Crystal	Case	Method	Remark	Result
orthorhombic antipolar ZrO₂ (space group No. 61, Pbca) containing gadolinium on 6.25% of its cation sites and charge-balancing oxygen vacancies on 1.56% of its O sites	epitaxially strained to the (001) plane of the polar phase at 0% biaxial strain, in its own lowest-energy orientation, single Zr₃₀Gd₂O₆₃ SQS	r²SCAN+rVV10	-	effective CN of Gd 6.4; average length of bonds to Gd 2.292 Å; effective CN of Zr 6.7; average length of bonds to Zr 2.146 Å; effective CN of O 3.4; average length of bonds to O 2.149 Å
Hf₀.₅Zr₀.₅O₂ in the tetragonal P42/nmc structure with Gd replacing 12.5% of the cations, charge-balanced by vacancies on 3.12% of the O sites	epitaxially strained to the (111) plane of the polar phase at +2% biaxial strain, in its own lowest-energy orientation, single Hf₁₄Zr₁₄Gd₄O₆₂ SQS	r²SCAN+rVV10	the tetragonal cell is distorted, and is tetragonal only on average	effective CN of Gd 7.4; average length of bonds to Gd 2.360 Å; effective CN of Hf 6.4; average length of bonds to Hf 2.129 Å; effective CN of Zr 6.6; average length of bonds to Zr 2.156 Å
tetragonal (P42/nmc) HfO2 with Gd on 12.5% of the cation sites and compensating vacancies on 3.12% of the O sites	clamped to the polar phase's (001) plane at +2% biaxial strain, in its own lowest orientation, one quasi-random Hf28Gd4O62 cell	r²SCAN+rVV10	the tetragonal cell is distorted, and is tetragonal only on average	effective CN of Gd 6.8; average length of bonds to Gd 2.346 Å; effective CN of Hf 6.3; average length of bonds to Hf 2.131 Å; effective CN of O 3.3; average length of bonds to O 2.150 Å
HfO₂ in the tetragonal P42/nmc structure with Gd replacing 6.25% of the cations, charge-balanced by vacancies on 1.56% of the O sites	epitaxially strained to the (111) plane of the polar phase at +2% biaxial strain, in its own lowest-energy orientation, single Hf₃₀Gd₂O₆₃ SQS	r²SCAN+rVV10	the tetragonal cell is distorted, and is tetragonal only on average	effective CN of Gd 7.6; average length of bonds to Gd 2.353 Å; effective CN of Hf 6.5; average length of bonds to Hf 2.133 Å; effective CN of O 3.4; average length of bonds to O 2.144 Å
Hf₀.₅Zr₀.₅O₂ in the tetragonal P42/nmc structure with Gd replacing 6.25% of the cations, charge-balanced by vacancies on 1.56% of the O sites	epitaxially strained to the (001) plane of the polar phase at +3% biaxial strain, in its own lowest-energy orientation, single Hf₁₅Zr₁₅Gd₂O₆₃ SQS	r²SCAN+rVV10	the tetragonal cell is distorted, and is tetragonal only on average	effective CN of Gd 7.2; average length of bonds to Gd 2.351 Å; effective CN of Hf 6.4; average length of bonds to Hf 2.138 Å; effective CN of Zr 6.3; average length of bonds to Zr 2.153 Å
tetragonal (P42/nmc) ZrO₂ co-doped with Gd on 6.25% and Si on 3.12% of the cation sites, with compensating vacancies on 1.56% of the O sites	fully relaxed, single Zr₂₉Gd₂SiO₆₃ SQS	r²SCAN+rVV10	-	effective CN of Gd 7.8; average length of bonds to Gd 2.349 Å; effective CN of Zr 6.6; average length of bonds to Zr 2.151 Å; effective CN of Si 4.0; average length of bonds to Si 1.670 Å
polar Pca2₁ phase of ZrO₂ with 12.5 cat.% Gd and compensating vacancies on 3.12% of O sites	(111) epitaxial film, +2% biaxial strain, alloy modeled by one Zr₂₈Gd₄O₆₂ SQS	r²SCAN+rVV10	the polar phase is strongly distorted; a more distorted form of the stress-free polar phase is lower	effective CN of Gd 7.0; average length of bonds to Gd 2.348 Å; effective CN of Zr 6.3; average length of bonds to Zr 2.142 Å; effective CN of O 3.2; average length of bonds to O 2.158 Å
Pca21-phase Hf₀.₅Zr₀.₅O₂ doped with 6.25% Gd and 3.12% Ti (cation-site basis) and containing 1.56% compensating O vacancies (O-site basis)	fully relaxed, single Zr₁₅Hf₁₄Gd₂TiO₆₃ SQS	r²SCAN+rVV10	-	effective CN of Gd 6.9; average length of bonds to Gd 2.304 Å; effective CN of Hf 6.7; average length of bonds to Hf 2.129 Å; effective CN of Zr 6.6; average length of bonds to Zr 2.144 Å
Gd/Nb co-substituted Pca2₁ HfO₂ (Gd on 6.25% of cation sites, Nb on 6.25% of cation sites)	fully relaxed, single Hf₂₈Gd₂Nb₂O₆₄ SQS	r²SCAN+rVV10	-	effective CN of Gd 6.8; average length of bonds to Gd 2.285 Å; effective CN of Hf 6.7; average length of bonds to Hf 2.132 Å; effective CN of Nb 6.5; average length of bonds to Nb 2.044 Å
Pbcn-phase HfO₂ with Gd and Ta substituting 6.25% and 6.25% of the cations, respectively	fully relaxed, single Hf₂₈Gd₂Ta₂O₆₄ SQS	r²SCAN+rVV10	-	effective CN of Gd 5.8; average length of bonds to Gd 2.255 Å; effective CN of Hf 5.8; average length of bonds to Hf 2.080 Å; effective CN of Ta 5.7; average length of bonds to Ta 1.987 Å
antipolar Pbca-Hf₀.₅Zr₀.₅O₂ with 12.5% of the host cations replaced by gadolinium and 12.5% by tantalum	fully relaxed, single Hf₁₂Zr₁₂Gd₄Ta₄O₆₄ SQS	r²SCAN+rVV10	-	effective CN of Gd 6.8; average length of bonds to Gd 2.285 Å; effective CN of Hf 6.8; average length of bonds to Hf 2.139 Å; effective CN of Zr 6.8; average length of bonds to Zr 2.150 Å
tetragonal P42/nmc Hf₀.₅Zr₀.₅O₂ co-doped with Gd on 3.12% of cation sites and F on 1.56% of anion sites	fully relaxed, single Zr₁₆Hf₁₅GdO₆₃F SQS	r²SCAN+rVV10	-	effective CN of Gd 7.6; average length of bonds to Gd 2.305 Å; effective CN of Hf 6.5; average length of bonds to Hf 2.138 Å; effective CN of Zr 6.6; average length of bonds to Zr 2.154 Å